A free-standing 1.21 nm thick (110) film of rhodium (No. 225) (9-atomic-layer slab, ordered F adsorption on the top side at a coverage of 9.8 × 10¹⁴ atoms/cm²) was studied in PBEsol on rescaled r2SCAN geometries (remark: not checked against measurements), where its E_ads per F atom (vs. ½ F2, negative = exothermic, ZPE excluded) equals -2.63 eV.